Computed values

Compound; Space group; Case; Theory; Remark; Result
clean Ti(0001); -; reaction N2H4 → NHNH2* + H* (dissociative adsorption), 1.19 nm² simulation cell; RPBE//r2SCAN+rVV10; "r2SCAN+rVV10 missed its lab check on barriers; its electronic state is in doubt; may bind too weakly, as it quenches the slab's magnetism in r2SCAN+rVV10; r2SCAN+rVV10's magnetism here may be an artefact"; activation barrier (from the adsorbed state) 0.31 eV
hafnium(IV) silicate (HfSiO4); I41/amd, No. 141; P at the Si position complexed with P at the Si position, charge +1, spin 1/2, about C1 symmetry, nucleus: P with 4 O at 1.54 Å, part of the defect, 3.47 Å from the atom with the most spin; HSE06; this charge is never the stable one; net spin on the atom (in its Voronoi cell) 0.002 electrons
In in the Σ5 (001) twist grain boundary of BCC Mo; -; lowest-energy site, one solute atom per 0.99 nm²; r2SCAN; -; "shortest In-Mo distance from the solute 2.76 Å; Bader charge of the In solute -0.03 e; Voronoi volume of the In solute 18.3 Å³"
amorphous Ga-Zn oxide (Ga:Zn = 2:1); -; "Ga atom (bonded to 5 O; 2.44 Å from the defect) at interstitial H (charge +1; as a hydroxyl; nearest metals Zn at 2.3 Å, Ga at 2.4 Å, Zn at 2.8 Å, Ga at 3.0 Å and Ga at 3.1 Å)"; r2SCAN; "such values missed their lab check; a learned potential made the glass"; "quadrupole coupling C_Q of ⁷¹Ga -11.0 MHz; field-gradient asymmetry η 0.58"